Rh-doped Cu(111)/bcc Ta(110) coincidence interface, one solute atom per 0.78 nm², matched at 14:10 surface cells, rotated by 10.2°, Ta strained by 3.1% and -2.7% by PBEsol (remark: the same calculation in r2SCAN missed its lab check; an idealized interface, with no sites tried inside the Ta; the conductor would break within itself first) → Rice-Wang change in work of separation per solute atom, solute on the Cu fracture surface (negative if embrittling) 0.99 eV
Mg-doped Σ27(115)[1-10] STGB in fcc Cu, one solute atom per 1.00 nm² by RPBE (remark: only its sign in r2SCAN was checked against measurements) → change in ideal work of separation per segregant atom, Rice-Wang thermodynamic model, segregant at its most favourable site on either fracture surface (negative if embrittling) -0.10 eV
Mn substituting for Si at the coincidence interface of C54 TiSi<sub>2</sub>(001) with Ti-terminated TiN(111), one solute atom per 1.38 nm², matched at 7:19 surface cells, rotated by 4.2°, TiN strained by -3.1% and -3.6%, with a the shortest axis and c the longest by RPBE (remark: the same calculation in r2SCAN missed its lab check; an idealized interface, with no sites tried inside the TiN; may depend strongly on the coverage; the host has moments that may be an artifact; the interface was relaxed in a higher electronic state; the conductor would break within itself first) → Rice-Wang strengthening energy per solute atom (positive = strengthening, negative = embrittling), solute remaining on the TiN surface 1.13 eV
O segregated at the Σ5 (210)[001] symmetric tilt grain boundary in fcc Al, one solute atom per 0.89 nm² by PBEsol (remark: only its sign in r2SCAN was checked against measurements) → Rice-Wang change in cleavage work per impurity atom (negative when embrittling), impurity left in place on cleavage -0.31 eV
Ti substituting for Si at the Σ5 (310)[001] symmetric tilt grain boundary in fluorite CoSi2, one solute atom per 0.89 nm² by PBEsol (remark: not checked against measurements; the fracture surfaces are metastable) → change in ideal work of separation per segregant atom, Rice-Wang thermodynamic model, segregant at its most favourable site on either fracture surface (negative if embrittling) -0.03 eV
Al substituting for Ni at the coincidence interface of Si-terminated NiSi2(111) with Ta-terminated WC-type TaN(0001), one solute atom per 0.88 nm², matched at 7:12 surface cells, rotated by 10.9°, TaN strained by -1% and -1% by RPBE (remark: the same calculation in r2SCAN missed its lab check; an idealized interface, with no sites tried inside the TaN; the conductor would break within itself first) → Rice-Wang strengthening energy per solute atom (positive = strengthening, negative = embrittling), solute remaining on the NiSi<sub>2</sub> surface 0.61 eV
Zn at the coincidence interface of Mo(110) with Ta-terminated WC-type TaN(0001), one solute atom per 1.05 nm², matched at 15:14 surface cells, rotated by 0.4°, TaN strained by 1.4% and -0.7% by r2SCAN (remark: this method missed its lab check; an idealized interface, with no sites tried inside the TaN; the host has moments that may be an artifact) → Rice-Wang change in work of separation per solute atom, solute on the Mo fracture surface (negative if embrittling) -0.74 eV, Δ(2γ_int), solute on the Mo fracture surface -0.11 J m⁻²
Ti incorporated on an interfacial Al lattice site in a commensurate Al<sub>3</sub>Sc(111)/Ru(0001) heterostructure, one solute atom per 0.87 nm², matched at 3:13 surface cells, rotated by 16.1°, Ru strained by 2.7% and 2.7% by r2SCAN (remark: this method missed its lab check; an idealized interface, with no sites tried inside the Ru; the conductor would break within itself first) → Rice-Wang change in work of separation per solute atom, solute on the Ru fracture surface (negative if embrittling) 0.14 eV, Δ(2γ_int), solute on the Ru fracture surface 0.03 J m⁻²
interstitial F at the coincidence interface of tetragonal MoSi2(110) with O-terminated α-quartz SiO2(0001), one solute atom per 1.59 nm², matched at 9:7 surface cells, rotated by 19°, SiO2 strained by 4.4% and 4% by PBEsol (remark: the same calculation in r2SCAN missed its lab check; an idealized interface, with no sites tried inside the SiO2; the partner has distorted; on the faces it's nearly two separate defects; the conductor would break within itself first; the fracture surfaces are metastable; the bare oxygen-rich face may have a lower form) → Rice-Wang strengthening energy per solute atom (positive = strengthening, negative = embrittling), solute remaining on the MoSi<sub>2</sub> surface -0.22 eV
Mn substituting for Ni at the coincidence interface of Si-terminated NiSi2(111) with O-terminated α-quartz SiO2(0001), one solute atom per 0.88 nm², matched at 7:4 surface cells, rotated by 19.1°, SiO2 strained by 2.4% and 2.4% by PBEsol (remark: the same calculation in r2SCAN missed its lab check; an idealized interface, with no sites tried inside the SiO2; the partner has distorted; the conductor would break within itself first; the bare oxygen-rich face may have a lower form) → Rice-Wang strengthening energy per solute atom (positive = strengthening, negative = embrittling), solute remaining on the NiSi<sub>2</sub> surface 0.53 eV
Cr_Rh at the Σ3 (111)[1-10] STGB in CsCl-type RhAl, one solute atom per 0.61 nm² by RPBE (remark: not checked against measurements; the fracture surfaces are metastable) → change in ideal work of separation per segregant atom, Rice-Wang thermodynamic model, segregant at its most favourable site on either fracture surface (negative if embrittling) -0.64 eV
Ni at the Mo(110)/TiN(001) coincidence interface, one solute atom per 0.84 nm², matched at 12:10 surface cells, rotated by 26.2°, TiN strained by -1.9% and -4.1% by PBEsol (remark: the same calculation in r2SCAN missed its lab check; an idealized interface, with no sites tried inside the TiN; the fracture surfaces are metastable) → Rice-Wang change in work of separation per solute atom, solute on the Mo fracture surface (negative if embrittling) -0.34 eV
F at the coincidence interface of Cu(001) with TiN(001), one solute atom per 0.83 nm², matched at 13:9 surface cells, rotated by 33.7°, TiN strained by 1.5% and 1.5% by RPBE (remark: the same calculation in r2SCAN missed its lab check; an idealized interface, with no sites tried inside the TiN) → Rice-Wang change in work of separation per solute atom, solute on the Cu fracture surface (negative if embrittling) -0.91 eV
Nb impurity in the Σ7 (0001) twist GB of hcp Ru, one solute atom per 1.33 nm² by r2SCAN (remark: only its sign was checked against measurements) → change in ideal work of separation per segregant atom, Rice-Wang thermodynamic model, segregant at its most favourable site on either fracture surface (negative if embrittling) -0.18 eV, solute-induced change in work of separation, with the solute at its most stable site on either fracture surface -0.02 J m⁻²
Br at the Mo Σ3 (111) symmetric tilt GB with [1-10] tilt axis (bcc), one solute atom per 0.69 nm² by RPBE (remark: only its sign in r2SCAN was checked against measurements) → change in ideal work of separation per segregant atom, Rice-Wang thermodynamic model, segregant at its most favourable site on either fracture surface (negative if embrittling) -4.87 eV
chlorine solute at the Σ11[1-10](113) symmetrical tilt grain boundary in face-centered cubic silver, one solute atom per 0.70 nm² by PBEsol (remark: only its sign in r2SCAN was checked against measurements) → change in ideal work of separation per segregant atom, Rice-Wang thermodynamic model, segregant at its most favourable site on either fracture surface (negative if embrittling) -1.99 eV
W replacing Ti at the bilayer graphene/C54 TiSi<sub>2</sub>(001) coincidence interface, one solute atom per 0.59 nm², matched at 1:4 surface cells, rotated by 0.1°, graphene strained by -2.8% and -3.4%, with a the shortest axis and c the longest by rev-vdW-DF2 (remark: the same calculation in r2SCAN missed its lab check; an idealized interface, with no sites tried inside the graphene; the fracture surfaces are metastable) → Rice-Wang strengthening energy per solute atom (positive = strengthening, negative = embrittling), solute remaining on the TiSi<sub>2</sub> surface -0.12 eV
interfacial Ti replacing Al in the CSL-matched NiAl(110)/AlN(000-1) interface with N-terminated wurtzite AlN, one solute atom per 0.93 nm², matched at 8:11 surface cells, rotated by 12.4°, AlN strained by 3.7% and -2.7% by RPBE (remark: the same calculation in r2SCAN missed its lab check; an idealized interface, with no sites tried inside the AlN; the conductor would break within itself first) → Rice-Wang strengthening energy per solute atom (positive = strengthening, negative = embrittling), solute remaining on the NiAl surface 0.41 eV
In replacing Al at the Σ5 (310) symmetric tilt boundary about [001] in the θ phase CuAl<sub>2</sub>, one solute atom per 0.91 nm² by RPBE (remark: not checked against measurements) → Rice-Wang change in cleavage work per impurity atom (negative when embrittling), impurity left in place on cleavage -0.39 eV
tantalum at the Σ7 (321)[-111] symmetric tilt grain boundary in fcc rhodium, one solute atom per 0.81 nm² by r2SCAN (remark: only its sign was checked against measurements; the host has moments that may be an artifact) → change in ideal work of separation per segregant atom, Rice-Wang thermodynamic model, segregant at its most favourable site on either fracture surface (negative if embrittling) -0.26 eV, solute-induced change in work of separation, with the solute at its most stable site on either fracture surface -0.05 J m⁻²
Al on Mo at the coincident-site interface of tetragonal MoSi<sub>2</sub> (110) and β Si<sub>3</sub>N<sub>4</sub> (0001), one solute atom per 0.53 nm², matched at 3:1 surface cells, rotated by 29.9°, Si3N4 strained by 3.1% and 2.8% by RPBE (remark: the same calculation in r2SCAN missed its lab check; an idealized interface, with no sites tried inside the Si3N4; the fracture surfaces are metastable; holds only for this coverage, as the guest rebuilds the face; includes a transfer of charge that parted faces wouldn't have) → Rice-Wang strengthening energy per solute atom (positive = strengthening, negative = embrittling), solute remaining on the Si<sub>3</sub>N<sub>4</sub> surface -0.75 eV
W substituting for Ru at the coincidence interface of RuAl(110) with N-terminated TiN(111), one solute atom per 1.64 nm², matched at 13:21 surface cells, rotated by 11.3°, TiN strained by 1.7% and -1.2% by PBEsol (remark: the same calculation in r2SCAN missed its lab check; an idealized interface, with no sites tried inside the TiN) → Rice-Wang strengthening energy per solute atom (positive = strengthening, negative = embrittling), solute remaining on the RuAl surface 0.48 eV
Ni-site Ti at the Σ11 symmetric tilt grain boundary with (113) boundary plane and [1-10] tilt axis in fluorite NiSi<sub>2</sub>, one solute atom per 0.72 nm² by PBEsol (remark: not checked against measurements; the cut leaves faces that lie above the crystal's plain ones) → change in ideal work of separation per segregant atom, Rice-Wang thermodynamic model, segregant at its most favourable site on either fracture surface (negative if embrittling) -0.48 eV
substitutional Ta on the Sc sublattice at the Σ3 (112)/[1-10] STGB in L1_2 Al<sub>3</sub>Sc, one solute atom per 1.64 nm² by PBEsol (remark: not checked against measurements; the cut leaves faces that lie above the crystal's plain ones) → Rice-Wang change in cleavage work per impurity atom (negative when embrittling), impurity left in place on cleavage 1.07 eV
Mn on the Co site at the CSL interface between Si-terminated CoSi<sub>2</sub>(111) and Ru(0001), one solute atom per 0.86 nm², matched at 7:13 surface cells, rotated by 5.2°, Ru strained by 2% and 2% by r2SCAN (remark: this method missed its lab check; an idealized interface, with no sites tried inside the Ru; the conductor would break within itself first) → Rice-Wang strengthening energy per solute atom (positive = strengthening, negative = embrittling), solute remaining on the CoSi<sub>2</sub> surface 0.52 eV, change in work of separation per unit area, solute on the CoSi<sub>2</sub> fracture surface 0.10 J m⁻²
Ag segregated to the Ir(111)/Ru(0001) coherent interface, one solute atom per 0.77 nm², matched at 1:1 surface cells, rotated by 0°, Ru strained by 0.5% and 0.5% by r2SCAN (remark: this method missed its lab check; an idealized interface, with no sites tried inside the Ru; the conductor would break within itself first) → Rice-Wang change in work of separation per solute atom, solute on the Ru fracture surface (negative if embrittling) -1.31 eV, Δ(2γ_int), solute on the Ru fracture surface -0.27 J m⁻²
Mn substituting for Si at the (131) twin boundary in C54 TiSi2, one solute atom per 0.73 nm², with a the shortest axis and c the longest by RPBE (remark: not checked against measurements) → change in ideal work of separation per segregant atom, Rice-Wang thermodynamic model, segregant at its most favourable site on either fracture surface (negative if embrittling) -0.18 eV
As substituting for Si at the coincidence interface of Si-terminated NiSi2(111) with Ti-terminated TiN(111), one solute atom per 0.88 nm², matched at 7:12 surface cells, rotated by 10.9°, TiN strained by -2.8% and -2.8% by PBEsol (remark: the same calculation in r2SCAN missed its lab check; an idealized interface, with no sites tried inside the TiN; the conductor would break within itself first) → Rice-Wang strengthening energy per solute atom (positive = strengthening, negative = embrittling), solute remaining on the TiN surface -1.39 eV
interfacial Mo at coincident Ru(0001)/TaN(0001) (WC type, N-terminated), one solute atom per 1.01 nm², matched at 16:13 surface cells, rotated by 13.9°, TaN strained by 2.2% and 2.2% by RPBE (remark: the same calculation in r2SCAN missed its lab check; an idealized interface, with no sites tried inside the TaN; the fracture surfaces are metastable) → Rice-Wang change in work of separation per solute atom, solute on the Ru fracture surface (negative if embrittling) 0.40 eV
substitutional As on a Si site at the metastable C54 TiSi<sub>2</sub>(001)/N-terminated wurtzite AlN(000-1) coincidence interface, one solute atom per 0.79 nm², matched at 4:9 surface cells, rotated by 0.1°, AlN strained by 2.5% and 1.9%, with a the shortest axis and c the longest by PBEsol (remark: the same calculation in r2SCAN missed its lab check; an idealized interface, with no sites tried inside the AlN; the clean interface may be only metastable; a lower, rearranged form isn't counted; may depend strongly on the coverage; the conductor would break within itself first; the fracture surfaces are metastable) → Rice-Wang strengthening energy per solute atom (positive = strengthening, negative = embrittling), solute remaining on the TiSi<sub>2</sub> surface -0.53 eV
Ga segregant at the N-terminated Cu(111)/WC-type TaN(0001) coincidence interface, one solute atom per 0.66 nm², matched at 4:3 surface cells, rotated by 30°, TaN strained by -0.6% and -0.6% by PBEsol (remark: the same calculation in r2SCAN missed its lab check; an idealized interface, with no sites tried inside the TaN; the fracture surfaces are metastable) → Rice-Wang strengthening energy per solute atom (positive = strengthening, negative = embrittling), solute remaining on the TaN surface -0.38 eV
Ta segregated to the coincidence interface between W(001) and TiN(001), one solute atom per 0.80 nm², matched at 8:9 surface cells, rotated by 45°, TiN strained by -0.2% and -0.2% by r2SCAN (remark: this method missed its lab check; an idealized interface, with no sites tried inside the TiN) → Rice-Wang strengthening energy per solute atom (positive = strengthening, negative = embrittling), solute remaining on the TiN surface 4.74 eV, change in work of separation per unit area, solute on the TiN fracture surface 0.95 J m⁻²